Simulation summary

Calculations on an iron-on-tin substitution in stannite CdCu2Se4Sn (space group I-42m) (1 in every 4 substituted) with r²SCAN+rVV10 yield a substitution energy of 0.54 eV. With r2SCAN, we obtain for a sodium-on-strontium substitution in As3GePd4Sr2 (space group C222) (1 in every 6 substituted) a substitution energy of 2.05 eV. Calculations on Zn substituting for Ir in A15 V3Ir (space group Pm-3n) (1 in 8) with r²SCAN+SOC (remark: doubtful: it includes the strain energy of another functional's geometry) yield a substitution energy of 2.30 eV. With PET-OMat-S+D3(BJ) (machine-learned potential), we obtain for Se substituting for Cl in SrH4O2Cl2 (space group C2/c) (1 in 8) a substitution energy of 3.42 eV. Calculations on a zinc-on-indium substitution in InSSc3 (space group R-3m) (1 in every 7 substituted) with r2SCAN yield a substitution energy of 1.15 eV. With r²SCAN+D3(BJ)+SOC, we obtain for a cadmium-on-lithium substitution in AcBi2KLi2 (space group P-3m1) (1 in every 8 substituted) (remark: doubtful) a substitution energy of 1.17 eV. Calculations on a gallium-on-aluminum substitution (site 1 of 4) in Al8La3Sr (space group P3m1) (1 in every 24 substituted) with r2SCAN yield a substitution energy of -0.15 eV. With N12, we obtain for an aluminum-on-gallium substitution (site 1 of 2) in Ga2Mg3N8Si3 (space group P-4) (1 in every 4 substituted) (remark: doubtful: it includes the strain energy of another functional's geometry) a substitution energy of -1.63 eV.